Computed values

Sr2CaZr3O9 [P4/mmm], at 4.5 GPa by GGA-PBE (remark: doubtful) → hole eff. mass (directional harmonic avg.) 1.247 m₀
MgCdZn2Te4 [Cm], +2.25% biaxial strain in the (001) plane by PBE+D3(BJ) → hole eff. mass (directional harmonic avg.) 0.240 m₀, strain energy 5.101 meV/atom, average in-plane normal stress (+ tensile, − compressive) 1.174 GPa
LiLaZrTiO6 [P2/m] by PBE+U (remark: doubtful) → hole eff. mass (directional harmonic avg.) 1.648 m₀
Co1 H4 Li1 O4 [P-1, triclinic] by r2SCAN+rVV10 → hole eff. mass (directional harmonic avg.) 5.077 m₀
Hf3ZrS5Se3 [Pm], +1.5% uniaxial strain along [100] by GLLB-SC → hole eff. mass (directional harmonic avg.) 0.355 m₀
Hf1 S2, two-dimensional (2D) nanosheet by MS2 → hole eff. mass (directional harmonic avg.) 0.268 m₀
Mo4 S6 Se1 Te1 [Pm, monoclinic], pressurized to 4 GPa by GFN1-xTB (tight binding) → hole eff. mass (directional harmonic avg.) 0.987 m₀
AsNbO4 [Pnna] by GGA-PBE (remark: doubtful) → hole eff. mass (directional harmonic avg.) 3.402 m₀
Mo1 O6 W1 [P21, monoclinic], under uniaxial strain of -1.5% in the [010] direction by GGA-PBE → hole eff. mass (directional harmonic avg.) 1.700 m₀
Mg2 O3 Zn1 [P-3m1, trigonal] by GGA-PBEsol (remark: doubtful) → hole eff. mass (directional harmonic avg.) 2.109 m₀
Ca1 O6 Sr1 Ti2 [P4/mmm, tetragonal], pressurized to 1.5 GPa by r²SCAN (remark: doubtful) → hole eff. mass (directional harmonic avg.) 1.148 m₀
Ge2 S1 Sn2 Te3 [Cm, monoclinic] by revPBE → hole eff. mass (directional harmonic avg.) 0.127 m₀
Cd1 In4 Se8 Zn1 [C2, monoclinic], under uniaxial strain of +1% in the [001] direction by r²SCAN → hole eff. mass (directional harmonic avg.) 0.364 m₀, strain energy 0.361 meV/atom, uniaxial stress (tension positive) 0.459 GPa
Cd1 Cs1 O6 P3 [R3, rhombohedral] by GGA-PBEsol → hole eff. mass (directional harmonic avg.) 1.088 m₀, arithmetic mean of the Voigt and Reuss shear moduli 19.96 GPa, VRH-averaged elastic modulus E 51.35 GPa, single-crystal elastic constant C11 52.84 GPa, single-crystal elastic constant C12 27.21 GPa
alpha-SeBr, pressurized to 8 GPa by r²SCAN (remark: doubtful) → hole eff. mass (directional harmonic avg.) 0.513 m₀
K3 Nb2 O9 Ta1 [Cm, monoclinic], +1% isotropic strain within the (001) plane by GGA-PBEsol (remark: doubtful) → hole eff. mass (directional harmonic avg.) 1.494 m₀
LaLuAl2O6 [P4/mmm], at 1.5 GPa by GGA-PBE (remark: doubtful) → hole eff. mass (directional harmonic avg.) 0.885 m₀
LiGaMo2O8 [P-1], -3.6% biaxial strain in the (010) plane, other dimensions held by r²SCAN (remark: doubtful: two programs disagree under PBEsol) → hole eff. mass (directional harmonic avg.) 4.730 m₀
zincblende BSb by GLLB-SC → hole eff. mass (directional harmonic avg.) 0.202 m₀
Al1 B1 N4 Sc2 [Pm, monoclinic], in the unit cell of Ga2AlBN4 by MS2 (remark: doubtful) → hole eff. mass (directional harmonic avg.) 1.489 m₀
O4 Sc1 Ta1 [P21, monoclinic] by GGA-PBE (remark: doubtful) → hole eff. mass (directional harmonic avg.) 3.175 m₀
SnGeHf2O6, sheet, +1.5% biaxial strain in its plane by SCAN → hole eff. mass (directional harmonic avg.) 1.299 m₀
pyrochlore Y2Ge2O7, under uniaxial strain of -1.2% in the [111] direction by LAK (remark: doubtful) → hole eff. mass (directional harmonic avg.) 1.609 m₀
orthorhombic SiSe2 [Ibam, orthorhombic], +1.5% isotropic strain within the (100) plane by r2SCAN+D3(BJ) → hole eff. mass (directional harmonic avg.) 1.304 m₀, strain energy 2.204 meV/atom, average in-plane normal stress (+ tensile, − compressive) 0.862 GPa
Al2 Ga1 In1 O6 [R3, rhombohedral], under uniaxial strain of +3% in the [11-20] direction by LDA (remark: doubtful) → hole eff. mass (directional harmonic avg.) 1.628 m₀
Ga1 In1 S3 [C2/m, monoclinic] by GGA-PBEsol (remark: doubtful: the gap is so narrow that the bands may be inverted) → hole eff. mass (directional harmonic avg.) 0.172 m₀
baddeleyite (ZrO2), under uniaxial strain of -1.5% in the [010] direction by GGA-PBEsol (remark: doubtful) → hole eff. mass (directional harmonic avg.) 2.461 m₀
Li2CrO4 [Cmcm] by GGA-PBEsol → hole eff. mass (directional harmonic avg.) 1.926 m₀, arithmetic mean of the Voigt and Reuss shear moduli 26.76 GPa, VRH-averaged elastic modulus E 69.06 GPa, Poisson's ratio from the Hill-averaged bulk and shear moduli 0.290, isotropic aggregate VP 5.593 km/s
H1 Na1 O1 [R3m, rhombohedral], under +0.75% shear between [0001] and [11-20] by GGA-PBEsol (remark: doubtful) → hole eff. mass (directional harmonic avg.) 1.363 m₀
cubic SrHfO3 [Pm-3m, cubic], pressurized to 4 GPa by GGA-PBEsol (remark: doubtful) → hole eff. mass (directional harmonic avg.) 1.218 m₀
ScAlO3 [R3c] by GGA-PBEsol → hole eff. mass (directional harmonic avg.) 1.062 m₀, arithmetic mean of the Voigt and Reuss shear moduli 103.3 GPa, VRH-averaged elastic modulus E 262.3 GPa, single-crystal elastic constant C11 383.4 GPa, single-crystal elastic constant C12 178.1 GPa [observed: ScAlO3 (perovskite, Pnma): shear modulus = 140 GPa (isotropic aggregate)]
Ge1 O8 Si3 [Pmmm, orthorhombic] by LDA → hole eff. mass (directional harmonic avg.) 1.242 m₀